First-principles data

formula, space group, case, functional, remark, result
magnesium-doped c-GaN grown at 1400 °C (anion share 1) with a doping level of 10^16 cm⁻³, -, -, VASP (PBEsol with hybrid band edges), -, acceptor ionization energy 0.127 eV
LiCaPtBi, F-43m, -, r²SCAN, -, density 9.19 g/cm³; formation energy with respect to competing phases 140 meV/atom; cohesive energy of the solid 3.63 eV per atom; density of states at the Fermi level 0.08 per eV per atom
"Al2O3: the α-Al2O3(0001) surface with 2 Al and 2 F added, and 1 O removed, structure 4576d5", -, -, our DFT code (PBEsol), -, E − E_start -1.09 eV
BaCu2Ga, R-3m, -, PBE, -, theoretical energy gap 0.00 eV
AcBi2O4I, P4/mmm, -, r²SCAN+D4, -, theoretical minimum direct band gap 1.92 eV
"gallium-doped germanium with a dopant concentration of 10^20.5 cm⁻³, grown at 750 °C under a hydrogen partial pressure of 10^0 bar", -, -, VASP (PBEsol with hybrid band edges), "in holes, at the solubility limit", log10 of the maximum achievable doping in cm⁻³ 20.54
CsTlF2, P21/c, -, HSE06, -, theoretical minimum direct band gap 4.89 eV
Cd4Ge3Se10, C2, Ag_i defect, r²SCAN+rVV10, -, Ag–host binding energy for a single guest atom -0.67 eV; excess volume of the cell with one added Ag atom over the pristine cell 24.4 Å³; Ag-induced change in net cell magnetic moment (one atom added) 0.00 μ_B
TiAlB4, P6/mmm, -, r²SCAN, -, ΔHf -0.52 eV per atom
NbIBr, F-43m, -, r²SCAN, -, average volume per atom 26.9 A^3/atom
Rh2Sb, Pnma, (100) surface, PET-MAD, -, ΔE_ads of undissociated H2 (relaxed and computed with an ML potential) -0.77 eV
SrSbF5, Pbcm, -, DD-RSH-CAM with spin-orbit coupling, -, theoretical energy gap 8.44 eV